Computed values

DFT (LDA) run on RbBrF₂ (space group P6₃/mmc), +0.75% shear, axes [0001] and [11̄00] finished: computed minimum vertical band gap = 2.690 eV
M06-2X run on PdSe₂Br₆ (space group P1̄), under 2 GPa pressure finished: computed minimum vertical band gap = 4.753 eV
DFT (LDA) run on Cd₂MgSe₃ (space group Imm2) finished: computed minimum vertical band gap = 1.211 eV
DSH+SOC run on AuGeTaO₅ (space group C2/c) finished: computed minimum vertical band gap = 3.808 eV
hybrid DFT (HSE06) run on Al₅AsSb₄ (space group Imm2), under 1 GPa pressure finished: computed minimum vertical band gap = 1.550 eV
DSH run on AuBiS2 (space group R-3m), +1.5% biaxial strain in the (0001) plane, other dimensions held finished: computed minimum vertical band gap = 2.544 eV
CAM-B3LYP run on MgCd₂Te₃ (space group Cmc2₁), lattice fixed to that of MgHg₂Te₃ finished: computed minimum vertical band gap = 4.556 eV
GW (G₀W₀@r2SCAN) run on GaAlN₂ (space group P4̄m2), biaxial ε_∥ = -0.8%, (001) plane (remark: doubtful: the differences between the cells may be largely numerical noise or rounding) finished: computed minimum vertical band gap = 4.480 eV
HSE12s+SOC run on Zn₂ZrO₄ (space group Imma) finished: computed minimum vertical band gap = 4.736 eV
evGW@r2SCAN run on Cu3AgCl4 (space group I-42m), +0.8% biaxial strain in the (001) plane finished: computed minimum vertical band gap = 2.224 eV
r2SCAN+D3(BJ) run on chalcopyrite silver indium sulfide, +3% shear, axes [100] and [001] finished: computed minimum vertical band gap = 0.839 eV [experiment: unstrained AgInS2 (chalcopyrite, I-42d): band gap = 1.9 eV (direct, at unspecified low temperature, electroreflectance)]
hybrid DFT (HSE06) run on YInCO (space group R-3m) finished: computed minimum vertical band gap = 1.325 eV
SCAN0 run on Al₃PAs₂ (space group Pmm2), lattice fixed to that of Ga₃PAs₂ finished: computed minimum vertical band gap = 2.916 eV
hybrid DFT (HSE06) run on InAlN₂ (space group P3m1) finished: computed minimum vertical band gap = 1.743 eV [experiment: Al0.5In0.5N (alloy, wurtzite, P63mc): optical gap = 2.56 eV (film, sputtered on sapphire, degenerate n-type 10^20-10^21 cm-3, Burstein-Moss shifted)]
DFT-PBEsol run on Ag₂AuTlTiTe₄ (space group P4̄2m) finished: computed minimum vertical band gap = 1.256 eV
TASK run on silicon ditelluride (space group I4̄2d), [001] axis strained uniaxially by +0.8% finished: computed minimum vertical band gap = 2.378 eV
DD-PBE0+SOC run on Al₂Ga₃BP₆ (space group Pmm2) finished: computed minimum vertical band gap = 1.404 eV
hybrid DFT (HSE06) run on Pb₄Cd₂SeTe₅ (space group P3m1) finished: computed minimum vertical band gap = 1.106 eV
GW (G₀W₀@r2SCAN) run on rutile germanium dioxide finished: computed minimum vertical band gap = 4.206 eV [experiment: band gap = 4.68 eV (rutile)]
vdW-DF3-opt1 run on gold(III) bromide (space group P1̄), under 1.5 GPa pressure finished: computed minimum vertical band gap = 0.719 eV
DFT (LDA) run on barium sulfate (space group I4₁/amd) finished: computed minimum vertical band gap = 5.544 eV
DFT-PBEsol run on Al₃TaO₇ (space group C222₁) finished: computed minimum vertical band gap = 2.971 eV
hybrid DFT (HSE06) run on Na2LaBiS4 (space group P2/m), +1% uniaxial strain along [100] finished: computed minimum vertical band gap = 2.865 eV
HISS run on wurtz-stannite AgCd₂GaS₄ finished: computed minimum vertical band gap = 2.801 eV [experiment: optical gap = 2.15 eV (orthorhombic, 300 K)]